Computed values

r²SCAN on HSE06 geometries predicts that a fluorine atom occupying an oxygen lattice site adjacent to a beryllium atom occupying a gallium lattice site in β-Ga2O3 (charge +1, spin 1/2, on the Ga site with 4 O at a mean 1.84 Å and the O site with 3 Ga at a mean 1.91 Å, about C1 symmetry, nucleus: O with 1 Be at 1.74 Å and 2 Ga at 1.93 to 2.13 Å, with the most spin) (remark: in a test radical the isotropic part was over 25% off the all-electron value) has an a_iso(¹⁷O) of -98.5 MHz and an axial component of the ¹⁷O hyperfine tensor, (A∥ − A_iso)/2 of -104 MHz.

PBEsol ΔSCF on HSE06 geometries gives an O atom (bonded to 3 Al at 1.77 to 1.92 Å; 4.6 Å from the defect's centre; 2.5 Å into the amorphous Al2O3 from the interface) at an O vacancy (charge +2; 0.1 Å into the amorphous Al2O3 from the interface) in a stack of amorphous HfO2 film on amorphous Al2O3 (remark: atoms' shifts narrowly missed their lab check; one small model of the interface; includes a wider rearrangement of the stack; atoms move off their sites; a lower structure may be missing) an O 1s chemical shift from the average binding energy in the bulk-like region of the amorphous Al2O3 in the absence of the defect of 0.66 eV, an initial-state contribution to the O 1s core-level shift relative to the mean line position inside defect-free amorphous Al2O3 of 0.65 eV and a total minus initial-state O 1s BE shift, both measured from the mean line inside the amorphous Al2O3 with the defect absent of 0.01 eV.

r²SCAN ΔSCF predicts that an In atom (with a share of the trapped electrons; neighbours O at 2.19, 2.22, 2.23 and 2.27 Å; H at 2.06 Å; nearest metal In at 2.79 Å; 1.83 Å from the defect) at an O vacancy holding one H (charge -1; as H on metal; the missing O was bonded to 3 In and 1 Zn; nearest metals In at 1.8 Å, In at 2.1 Å, Zn at 2.2 Å, In at 2.3 Å and Ga at 3.2 Å) in amorphous multicomponent oxide with In, Ga and Zn cations in a mole ratio of 2:1:1 (remark: not checked against measurements; a learned potential made the glass; it may ionize in a larger cell; metals trap two of the electrons, and in HSE06 such forms are almost never as stable as charge +1; without the cell's charged background, about 0.2 eV higher per unit of positive charge) has an In 3d core-level binding energy shift relative to the In average in the defect-free film of -0.67 eV.

DD-PBE0 on HSE06 geometries predicts that Nb on Zr's site next to interstitial F in monoclinic ZrO2 (P21/c) (charge -1, spin 1/2, about C1 symmetry, nucleus: Zr with 7 O at 2.06 to 2.24 Å, 3.42 Å from the atom with the most spin) (remark: hardly checked against measurements for such a metal; the isotropic part is numerically unsure by about 3 MHz; the isotropic part lacks core polarization) has an a_iso(⁹¹Zr) of -8.11 MHz.

rev-vdW-DF2 predicts that the reaction Al(N(CH3)2)3* → Al(N(CH3)2)2* + N(CH3)2* on Al/Sc-terminated Al3Sc(111) precovered with 2.5 (Cp) per nm² (2.03 nm² surface supercell) (remark: this method missed its lab check on clean surfaces' barriers; the surface itself rearranges) has a reaction barrier measured from the adsorbed reactant of 0.75 eV, a transition-state energy relative to the gas-phase reactant of -0.25 eV and a difference in gas-referenced transition-state energy between the covered and clean surfaces (covered − clean) of 1.29 eV.

hybrid DFT (HSE06) predicts that a magnesium atom occupying a silicon lattice site adjacent to a carbon atom occupying a silicon lattice site in β-Si3N4 (P63/m) (charge -1, spin 1/2, about C1 symmetry, nucleus: N with 2 Si at 1.68 Å and 1 Mg at 1.97 Å, 2.59 Å from the atom with the most spin) has a smallest-magnitude principal value of the ¹⁴N hyperfine tensor of 10.5 MHz, a ¹⁴N A-tensor eigenvalue of intermediate magnitude of 10.7 MHz, an A(¹⁴N) principal value (largest in magnitude) of 49.5 MHz and a core contribution to A_iso(¹⁴N) of -12.6 MHz.

r²SCAN+rVV10 gives TMSDMA on bare NiO(100) (adsorbed without dissociation, 0.73/nm²) (remark: not checked against measurements; no Hubbard U) an adsorption energy, defined as E(adsorbate/surface) − E(surface) − E(free adsorbate) of -1.45 eV.

transition-state theory on PBEsol with r²SCAN+rVV10's prefactor predicts that an isolated Pd atom adsorbed at the B-type ledge of Al(111) (triangular microfacet geometry) (remark: the same calculation in r2SCAN+rVV10 missed its lab check on barriers; the adatom is metastable, as it's lower once it enters or rearranges the surface) has a step-down hop rate per path at 25 °C of 310 s⁻¹, a step-down hop rate per path at 100 °C of 30000 s⁻¹, a step-down hop rate per path at 250 °C of 5.7e+06 s⁻¹ and a step-down hop rate per path at 400 °C of 1e+08 s⁻¹.

a mean-field microkinetic model on RPBE//rev-vdW-DF2 (worse than guessing on published processes) gives thermal ALD of copper on Cu(111) from Cu(1-dimethylamino-2-propoxide)2 with CH3CH2I then H2 as co-reactants (doses: 10 Pa for 2 s then 100 Pa for 10 s then 100 Pa for 10 s, with 5 s purges, dmap: 1-dimethylamino-2-propoxide) (remark: this model missed its lab check; deposition by the precursor itself is probably false at low temperatures; the precursor already loosens a ligand as it lands; the model has no sink for the precursor's carbon, so any that stays limits growth; etching; that may be false, as this functional puts deposition too far uphill; etching may be this functional's error) a net growth per cycle of copper at a deposition temperature of 400 °C of -1.3 atoms/nm².

r²SCAN with semicore states gives an O atom (bonded to 1 Ga and 2 Zn at 1.80 to 1.95 Å) in amorphous multicomponent oxide with In, Ga and Zn cations in a mole ratio of 3:2:1 (quenched structure 8, no defects) (remark: such values missed their lab check; a learned potential made the glass) a ¹⁷O quadrupole coupling C_Q (eQV_zz/h) of 3.76 MHz.

ωB97X-D3(BJ) gives the bimolecular gas-phase exchange Hf(CH3O)4 + GeH4 → HfH(CH3O)3 + GeH3OCH3 a Hf-H distance (new bond, first product) of 1.87 Å, a Mayer bond order of the new Hf-H bond in the first product of 0.95, a charge on Hf in the first product from Hirshfeld population analysis of 0.79 e, a new Ge–O bond length in the second product of 1.78 Å, a MBO of the newly formed Ge–O bond in product 2 of 0.99 and a net charge on Ge in the second product from Hirshfeld population analysis of 0.38 e.

rev-vdW-DF2 gives the reaction C6H6* → cyclo[CCHCHCHCHCH]* + H* on Ru/Si-terminated CsCl-type RuSi(110) precovered with 14.4 Si per nm² (0.97 nm² cell) (remark: this method missed its lab check on clean surfaces' barriers; it binds differently on the clean surface) a difference in gas-referenced transition-state energy between the covered and clean surfaces (covered − clean) of 0.46 eV.